Calculated properties

Crystal & Space group & Case & Theory & Remark & Result \\
\hline
TiZrMoIr & F-43m & - & DFT (LDA) & - & atomic volume 15.8 Å^3/atom \\
Ga1 In1 Pd2 & P4/mmm, tetragonal & - & HISS & without LO-TO splitting & maximum zone-center phonon frequency (no LO-TO splitting) 175 cm-1 \\
Bi1 K1 O6 Sc2 & R3, rhombohedral & at 8 GPa & DFT-HSE06 & - & theoretical minimum direct band gap 2.997 eV \\
CaBi2O4 & C2/m & - & rVV10 & - & atomic volume 17.3 Å^3/atom \\
Ca1 La1 N1 S1 & R3m, rhombohedral & - & DFT-PBEsol & - & atomic volume 20.1 Å^3/atom \\
Ga4 Sr1 Zn1 & P6/mmm, hexagonal & - & DFT-PBEsol & - & formation energy per atom -0.27 eV per atom \\
WNbAs2P2 & Cm & - & DFT-r2SCAN & - & atomic volume 16.5 Å^3/atom \\
C1 Hf1 Sc2 Sn1 & P4/mmm, tetragonal & - & DFT-PBEsol & - & atomic volume 17.8 Å^3/atom \\
Co1 W1 & Pmma, orthorhombic & - & rVV10 & - & N(E) within ~0.4 eV of E_F 0.965 states/eV per atom; highest Gamma-point phonon wavenumber of the calculated cell 260.2 cm-1 \\
Pb2Zn2STe3 & Pm & - & WC & - & m_e* 0.14 m_e \\
Au2 Mg1 Sn1 Zn1 & P3m1, trigonal & - & DFT-HSE06 & without LO-TO splitting & maximum zone-center phonon frequency (no LO-TO splitting) 251 cm-1 \\
WMoS4 & P-6m2 & -3% uniaxial strain along [11-20], other dimensions held & r2SCAN+D3(BJ) & - & average distance from each atom to its closest neighbor 2.385 Å; minimum first-shell coordination distance d_min of S 2.382 Å; largest S–ligand distance in the first coordination shell 2.408 Å \\
Co1 O1 & P42/mmc, tetragonal & - & DFT-r2SCAN & doubtful: it relaxed to a cell whose proportions differ from the given one's by over 8% & theoretical bandgap energy 0.00 eV \\
Ca2 Rh3 Sb1 & R-3m, rhombohedral & - & DFT-r2SCAN & - & density 7.424 g/cm³; average distance from each atom to its closest neighbor 2.779 Å; unit-cell parameter a 5.627 Å; c-axis length 12.49 Å; Sb-site bond length averaged over the 6 nearest neighbours 2.641 Å \\
2H-ZnSe & - & -1.5% biaxial strain in the (10-10) plane & PBEsol+D3(BJ) & - & E(ε) − E(0) 3.641 meV per atom; average of the two in-plane principal stresses (tension taken as positive) -1.812 GPa \\
Mo2 S6 Sn1 & P-3m1, trigonal & - & LAK & - & theoretical bandgap energy 0.00 eV \\